| Compound | Symmetry | System | Method | Remark | Ionization potential [eV] |
|---|---|---|---|---|---|
| GaAl$_4$PAs$_4$ | No. 160 | (11$\bar{2}$0) slab, 4.0 Å film | PBEsol0 | - | 6.5 |
| ScInO3 | R3c | (11-20) surface, 8.1 Å film | DFT (PBEsol) | - | 6.6 |
| SiGe$_5$C$_6$ | No. 157 | (10$\bar{1}$0) slab, 4.8 Å film | HSE06 hybrid DFT | - | 5.3 |
| GaAlN2 | P3m1 | (11-20) surface, 4.8 Å film | DFT (PBE) | - | 5.4 |
| Al2PAs | R3m | (11-20) surface, 5.9 Å film | r2SCAN meta-GGA | - | 5.7 |
| MgV2O6 | C2/m | (110) surface, 9.8 Å film | DFT (PBEsol) | - | 7.4 |
| In$_2$NP | No. 156 | (11$\bar{2}$0) slab, 7.8 Å film | r2SCAN+D3(BJ) | - | 5.4 |
| InGa$_2$Al$_2$As$_5$ | No. 160 | (11$\bar{2}$0) slab, 6.1 Å film | DFT (PBE) | - | 5.1 |
| WSTe | No. 160 | 2D sheet, 1 layer | r2SCAN+D3(BJ)-ATM | doubtful | 5.9 |
| ScY$_2$AlO$_6$ | No. 187 | (11$\bar{2}$0) slab, 7.1 Å film | r2SCAN meta-GGA | - | 5.3 |
| ilmenite sodium niobium oxide | - | (10$\bar{1}$1) slab, 17.7 Å film | DFT (PBE) | - | 6.2 |
| SnGeSe$_2$ | No. 11 | 2D sheet, 2 layers | DFT-LDA | - | 4.9 |
| ZrO2 | Pca21 | (100) surface, 5.3 Å film | DFT (PBEsol) | - | 7.4 |
| HgGeBr$_3$Cl$_3$ | - | 2D sheet | r2SCAN meta-GGA | doubtful | 7.3 |
| Tl2O | - | neutral O vacancy in a sheet, 36-atom cell | r2SCAN meta-GGA | - | 3.8 |
| GeSi$_3$ | No. 160 | (11$\bar{2}$0) slab, 7.8 Å film, hydrogen-capped | r2SCAN meta-GGA | - | 4.8 |
| GeTe | Ibam | sheet, 1 layer | DFT-LDA | - | 4.9 |
| AuInTe2 | R3m | (11-20) surface, 4.5 Å film | DFT (PBEsol) | - | 5.3 |
| KH$_2$N | No. 138 | (100) slab, 7.4 Å film | PBEsol+D3 | - | 3.2 |
| In$_2$TeS | No. 31 | (100) slab, 8.5 Å film | HSEsol | - | 5.9 |
| silver hydrogen fluoride | No. 166 | (11$\bar{2}$0) slab, 9.3 Å film | DFT (PBE) | - | 5.8 |
| vacancy-ordered double perovskite potassium bromoplatinate | - | (111) slab, 12.2 Å film | r2SCAN+rVV10 | - | 6.6 |
| CaMgC$_4$ | No. 8 | (010) slab, 7.4 Å film | DFT (PBE) | - | 6.0 |
| Zn$_5$S$_4$Se | No. 8 | (010) slab, 7.7 Å film | DFT (PBEsol) | - | 6.0 |